Computed values

| compound | space group | system | method | remark | result |
|---|---|---|---|---|---|
| 4H-silicon carbide | - | P(C)-V(C), 4H polytype, charge 0, spin 1/2, on the hexagonal site of C and the quasi-cubic site of C, about Cs symmetry, nucleus: Si with 2 C at 1.95 Å, 1 P at 2.26 Å and 1 Si at 2.37 Å, 2.83 Å from the atom with the most spin | HSE | this charge is never the stable one | N↑ − N↓ in the atom's Voronoi cell 0.114 electrons; s-orbital spin population in the atom's PAW sphere -0.001 electrons; PAW-sphere p spin population of the atom 0.007 electrons; d-projected spin magnetization within the atom's PAW sphere 0.021 electrons |
| silicon-I | - | Al(Si)-Ni(i), charge 0, spin 1/2, about Cs symmetry, nucleus: Si with 4 Si at 2.34 to 2.45 Å and 1 Ni at 2.38 Å, 2.38 Å from the atom with the most spin, mean of 2 alike | DD-PBE0 on HSE06 geometries | - | N↑ − N↓ in the atom's Voronoi cell 0.007 electrons |
| α-quartz SiO2 | P3221 | Zr on Si's site next to interstitial H, charge 0, spin 1/2, about C1 symmetry, nucleus: Zr with 4 O at 1.93 to 2.19 Å, part of the defect and with the most spin | HSE | this charge is never the stable one | N↑ − N↓ in the atom's Voronoi cell 0.588 electrons; s-orbital spin population in the atom's PAW sphere 0.083 electrons; PAW-sphere p spin population of the atom 0.002 electrons; d-projected spin magnetization within the atom's PAW sphere 0.339 electrons; Nf↑ − Nf↓ in the atom's PAW sphere 0.001 electrons |
| β-silicon nitride | P6_3/m, no. 176 | H(i)-H(i), charge -1, spin 1/2, about Cs symmetry, nucleus: Si with 4 N at 1.74 to 1.85 Å, with the most spin, mean of 2 alike | DD-PBE0 on HSE06 geometries | this charge is never the stable one | N↑ − N↓ in the atom's Voronoi cell 0.244 electrons |
| monoclinic hafnium dioxide | - | Fe(Hf), charge -2, spin 2, about C1 symmetry, nucleus: Hf with 7 O at 1.96 to 2.29 Å, 3.85 Å from the atom with the most spin | HSE | - | N↑ − N↓ in the atom's Voronoi cell 0.004 electrons; d-projected spin magnetization within the atom's PAW sphere 0.005 electrons |
| wurtzite GaN | P63mc | Ti on Ga's site, charge 0, spin 1/2, about Cs symmetry, nucleus: Ga with 4 N at 1.94 to 1.95 Å, 3.2 Å from the atom with the most spin, mean of 2 alike | DD-PBE0 on HSE06 geometries | - | N↑ − N↓ in the atom's Voronoi cell 0.005 electrons |
| sinoite (disilicon dinitride oxide) | - | C(N)-V(O), charge 0, spin 1/2, about C1 symmetry, nucleus: Si with 2 N at 1.76 to 1.77 Å and 1 C at 1.84 Å, 1.84 Å from the atom with the most spin | r2SCAN on HSE06 geometries | - | N↑ − N↓ in the atom's Voronoi cell 0.008 electrons |
| cubic gallium(III) arsenide | - | V(As)-H(i), charge +1, spin 1/2, about Cs symmetry, nucleus: Ga with 4 As at 2.45 to 2.47 Å, 4.09 Å from the atom with the most spin, mean of 2 alike | DD-PBE0 on HSE06 geometries | this charge is never the stable one | N↑ − N↓ in the atom's Voronoi cell 0.019 electrons |